Calculated properties

r2SCAN-L gives Hf3Ta2WN6 (space group P3m1) an optical reflectivity at a wavelength of 589 nm of 40.26 %, an index of refraction at 589 nm of 3.137, an optical constant k at λ = 589 nm of 1.972, an index of refraction at 193 nm of 2.659 and an optical constant k at λ = 193 nm of 1.673. DFT-r2SCAN gives PtBaK2O4 (space group I-4m2) ((001) in-plane biaxial strain of -1%) an optical reflectivity at a wavelength of 589 nm of 22.04 %, an index of refraction at 589 nm of 1.339, an optical constant k at λ = 589 nm of 1.183, an index of refraction at 193 nm of 2.219 and an optical constant k at λ = 193 nm of 0.901. DFT-PBEsol predicts that CuFeSb2O6 (space group R3) (remark: doubtful: the cells may be in different spin or electronic states, so their differences needn't come from the stated change) has an optical reflectivity at a wavelength of 589 nm of 23.24 %, an index of refraction at 589 nm of 2.704, an optical constant k at λ = 589 nm of 0.609, an index of refraction at 193 nm of 1.756 and an optical constant k at λ = 193 nm of 1.157. SCAN gives TiP-type HfAs an optical reflectivity at a wavelength of 589 nm of 53.97 %, an index of refraction at 589 nm of 2.834, an optical constant k at λ = 589 nm of 3.151, an index of refraction at 193 nm of 2.098 and an optical constant k at λ = 193 nm of 2.505. rev-vdW-DF2 gives VCu2SeO3 (space group Cm) an optical reflectivity at a wavelength of 589 nm of 25.06 %, an index of refraction at 589 nm of 2.653, an optical constant k at λ = 589 nm of 0.903, an index of refraction at 193 nm of 1.759 and an optical constant k at λ = 193 nm of 1.224. rev-vdW-DF2 gives MgO10 (space group P4/mmm) an optical reflectivity at a wavelength of 589 nm of 94.71 %, an index of refraction at 589 nm of 0.063, an optical constant k at λ = 589 nm of 1.907, an index of refraction at 193 nm of 1.084 and an optical constant k at λ = 193 nm of 0.539. DFT-PBEsol gives SnGe3S4 (space group Pmmm) an optical reflectivity at a wavelength of 589 nm of 63.25 %, an index of refraction at 589 nm of 5.122, an optical constant k at λ = 589 nm of 4.275, an index of refraction at 193 nm of 1.063 and an optical constant k at λ = 193 nm of 1.805. DFT-r2SCAN predicts that AlCu4 (space group P2_13) ((001) in-plane biaxial strain of +1%) has an optical reflectivity at a wavelength of 589 nm of 67.30 %, an index of refraction at 589 nm of 2.350, an optical constant k at λ = 589 nm of 4.185, an index of refraction at 193 nm of 1.067 and an optical constant k at λ = 193 nm of 1.769. DFT-PBEsol gives ZnAu3 (space group Immm) an optical reflectivity at a wavelength of 589 nm of 74.86 %, an index of refraction at 589 nm of 1.228, an optical constant k at λ = 589 nm of 3.818, an index of refraction at 193 nm of 1.431 and an optical constant k at λ = 193 nm of 1.629. DFT-PBEsol gives NiKO6I (space group P312) (remark: doubtful: two programs disagree under PBEsol) an optical reflectivity at a wavelength of 589 nm of 23.82 %, an optical constant k at λ = 589 nm of 0.894 and an index of refraction at 193 nm of 1.258. HSE06+BSE gives AlBiO3 (space group R3m) an optical reflectivity at a wavelength of 589 nm of 17.40 % and an index of refraction at 589 nm of 2.432. rev-vdW-DF2 gives TaSn2VTe7Se (space group Pm) an optical reflectivity at a wavelength of 589 nm of 46.89 %, an index of refraction at 589 nm of 2.769, an optical constant k at λ = 589 nm of 2.579, an index of refraction at 193 nm of 1.115 and an optical constant k at λ = 193 nm of 1.973. DFT-PBEsol predicts that Cu8Nb (space group I4/mmm) (using the NbRh8 cell parameters) has an optical reflectivity at a wavelength of 589 nm of 53.48 %, an index of refraction at 589 nm of 3.948, an optical constant k at λ = 589 nm of 3.076, an index of refraction at 193 nm of 0.988 and an optical constant k at λ = 193 nm of 2.006. DFT-r2SCAN gives InVHf2 (space group P4/mmm) ((001) in-plane biaxial strain of +0.5%) an optical reflectivity at a wavelength of 589 nm of 47.73 %, an index of refraction at 589 nm of 4.000, an optical constant k at λ = 589 nm of 2.369, an index of refraction at 193 nm of 1.093 and an optical constant k at λ = 193 nm of 2.078. SCAN predicts that MoZr5Si4 (space group P4/m) has an optical reflectivity at a wavelength of 589 nm of 51.55 %, an index of refraction at 589 nm of 3.412, an optical constant k at λ = 589 nm of 2.950, an index of refraction at 193 nm of 2.141 and an optical constant k at λ = 193 nm of 2.416. DFT-r2SCAN gives Al2MgO4 spinel (+0.75% [111] uniaxial strain) an optical reflectivity at a wavelength of 589 nm of 6.548 %, an index of refraction at 589 nm of 1.688, an optical constant k at λ = 589 nm of 0.000, an index of refraction at 193 nm of 1.971 and an optical constant k at λ = 193 nm of 0.138. Measurements on unstrained Al2MgO4 (spinel, Fd-3m) find a refractive index of 1.719 (ceramic, at 546 nm). DFT-r2SCAN predicts that Al3Ga3N5P (space group Pmm2) (-1% [010] uniaxial strain) has an optical reflectivity at a wavelength of 589 nm of 17.48 %, an index of refraction at 589 nm of 2.433, an optical constant k at λ = 589 nm of 0.090, an index of refraction at 193 nm of 2.705 and an optical constant k at λ = 193 nm of 1.754. DFT-r2SCAN predicts that GaZnAu6 (space group Pmmm) (remark: doubtful) has an optical reflectivity at a wavelength of 589 nm of 78.87 % and an optical constant k at λ = 589 nm of 4.022. HSE06+BSE gives TaAlSr2O6 (space group P4/mmm) (P4/mmm ordered phase, 67% dissimilar pairs) an optical reflectivity at a wavelength of 589 nm of 12.34 % and an index of refraction at 589 nm of 2.083. DFT-HSE06 predicts that AlGa3In4As8 (space group P-4m2) (remark: doubtful) has an optical reflectivity at a wavelength of 589 nm of 33.61 %, an index of refraction at 589 nm of 3.719, an optical constant k at λ = 589 nm of 0.372 and an index of refraction at 193 nm of 1.586. DFT-PBEsol predicts that Au5Mn2 (space group C2/m) (FM spin arrangement) has an optical reflectivity at a wavelength of 589 nm of 50.95 %, an optical constant k at λ = 589 nm of 2.822 and an optical constant k at λ = 193 nm of 1.679. DFT-HSE06 gives TiZrO4 (space group C2/m) (+3% uniaxial strain along [001]) an optical reflectivity at a wavelength of 589 nm of 12.87 %, an index of refraction at 589 nm of 2.119, an optical constant k at λ = 589 nm of 0.000, an index of refraction at 193 nm of 2.135 and an optical constant k at λ = 193 nm of 1.253. When TiZrO4 (Pbcn) is measured, the refractive index is 2.2 (film, at 500 nm). TPSS gives PbSiCSn (space group Pmm2) an optical reflectivity at a wavelength of 589 nm of 60.87 %, an index of refraction at 589 nm of 3.329, an optical constant k at λ = 589 nm of 3.910, an index of refraction at 193 nm of 1.220 and an optical constant k at λ = 193 nm of 1.952. DFT-PBEsol gives Ni3RuSiGe (space group P-6m2) an optical reflectivity at a wavelength of 589 nm of 51.89 %, an index of refraction at 589 nm of 2.501, an optical constant k at λ = 589 nm of 2.922, an index of refraction at 193 nm of 2.112 and an optical constant k at λ = 193 nm of 2.481.